Simulation summary

[r2SCAN+rVV10] Sn5Se7 (C2/m): C46 = 1.0 GPa